Simulation summary

Formula & Symmetry & Case & Functional & Remark & Result \\
\hline
an extra Ga atom in amorphous SiO2 with one OH group to six Si & - & charge +3, Fermi level at mid-gap, mean over cells' lowest sites & r2SCAN & not checked against measurements; the glass is a bond-switching model & E$_{sol}$ vs. bulk Ga 5.79 eV; solution energy relative to a free Ga atom 2.95 eV \\
monoclinic HfO$_2$ & P2$_1$/c & La replacing Hf next to W replacing Hf, charge -2, spin 3/2, about C1 symmetry, nucleus: Hf with 7 O at 2.06 to 2.19 Å, 3.2 Å from the atom with the most spin & HSE06 & - & Voronoi spin population of the atom 0.006 electrons; integrated s spin density inside the atomic PAW sphere 0.001 electrons; d-orbital spin population in the atom's PAW sphere 0.004 electrons \\
low-density amorphous InGaZnO$_4$ (5.24 g/cm³) & - & O vacancy holding one H (charge 0; as H on metal; the missing O was bonded to 2 Ga and 1 Zn; nearest metals Ga at 1.8 Å, Ga at 1.8 Å, In at 3.0 Å, Zn at 3.1 Å and Zn at 4.0 Å) & HSE06 on r2SCAN geometries & not checked against measurements; a learned potential made the glass; this form is never the stable one in HSE06 & square root of the second central moment of the full EPR spectrum due to In, Ga and H hyperfine interactions 754.6 mT; standard deviation of the full EPR spectrum due to In, Ga and H hyperfine splittings excluding the largest-contributing nucleus 7.2 mT; effective fraction of the ~170-atom cell over which the spin is delocalised (participation ratio) 0.017 \\
the transition state of the gas-phase protolysis BHBr2 + H2 → BH2Br + HBr & - & singlet path & ωB97X-D3(BJ) & - & forming H–Br bond length 1.63 Å; Mayer bond order (MBO) of the H–Br bond being formed 0.51 \\
amorphous 2:3:1 indium-gallium-zinc oxide & - & O atom (bonded to 2 In and 1 Ga at 1.84 to 2.25 Å), defect-free, melt-quenched sample 6 & LAK on r2SCAN geometries & such values missed their lab check; a learned potential made the glass & ¹⁷O quadrupolar coupling constant C_Q 4.15 MHz \\
rupture of the Si–N linkage upon OH⁻ attack on SiF$_3$–NHSiH$_3$ (a molecular model of silicon nitride) in aqueous media & - & 1 explicit waters beyond the reactants, c(etchant) = 1 mol/L, associative & LC-ωPBE-D3(BJ)/SMD//B3LYP-D4 & this method missed its lab check; with so few waters the barrier may be far off; ωB97M-V's Si-N barriers are far below those from measured etch rates & Gibbs free energy barrier at 25 °C (largest rise from the reactants or any preceding minimum) 70.7 kJ mol⁻¹; log10 of the pseudo-first-order Eyring rate constant per bond in s⁻¹ at 25 °C and 1 mol/L etchant 0.4 \\
α-cristobalite SiO$_2$(101) with a single-silanol density of 4.9 nm⁻² & - & band of the Hf-O stretch of OH bonded to Hf and Zr (one mode per cell) at the reacting site after the step Hf-O-H* + Zr(NMe2)4 → Hf-O-Zr(NMe2)3* + HNMe2 (earlier: HfCl4 binds at O-H and loses Cl as HCl, then H2O replaces the grafted group's Cl with OH, releasing HCl (three times)), 1.6 nm² per periodic cell & r2SCAN+rVV10 & the product may have lower forms; less sure, as it couples to atoms that were held & relative contribution of the named vibration to the band 44 % \\
CuAu-I Ga$_{0.5}$Al$_{0.5}$As & - & Pd replacing Ga, ordered alloy & r2SCAN with HSE06 band edges & - & ZPL energy for electron capture by the 0 charge state 1.08 eV; reorganisation energy λ for electron capture by a centre of charge 0 0.12 eV; ⟨ħω⟩ (e⁻ capture, initial q = 0) 31 meV; lower limit of the Huang-Rhys parameter for electron capture at q = 0 3.7; classical activation energy for non-radiative electron capture by a centre of charge 0 2.02 eV; emission FWHM at room temperature for electron capture in charge state 0 0.19 eV \\
SiO$_2$-on-silicon system with (111) substrate orientation & - & Si atom (bonded to 4 Si at 2.31 to 2.35 Å; 4.0 Å from the defect's centre; 4.2 Å into the Si from the interface) at a Si vacancy (charge 0; 0.9 Å into the Si from the interface) in a stack & HSE06 & one small model of the interface & Si IAO charge (ground state) -0.01 e \\
Pt2Si & I4/mmm & cleavage on the (001) plane, cut between atomic planes 1.49 Å apart, with Si outermost on one side and Pt on the other & RPBE on rescaled r2SCAN geometries & not checked against measurements & work of cleavage into two relaxed (1×1) surfaces 2.97 J/m²; unrelaxed work of separation (both surfaces combined) 3.12 J/m²; σ$_{max}$ of the rigid traction–separation curve (estimated at the r²SCAN peak position) 23.6 GPa \\
defect complex of N_O and H near the interface of amorphous Al$_2$O$_3$ on amorphous InGaZnO$_4$ & - & 0.6 angstroms inside the InGaZnO$_4$ (amorphous) from interface 2 & HSE06 & one site in one model & net spin moment, q = 0 0.00 Bohr magnetons \\
MoBr$_4$ adsorbed on Si-terminated tetragonal MoSi$_2$(112) precovered with 6.5 CH$_3$ per nm² & - & slab cell with a surface area of 1.24 nm² & rev-vdW-DF2 & this method missed its lab check on clean surfaces; the surface itself rearranges; the layer rearranges into a higher form than its reference, and a lower one may exist; an adsorbed state may be short-lived; the layer has a lower arrangement that the search missed; may include a further rebuilding of the surface & binding energy to the surface (negative if bound) -0.12 eV \\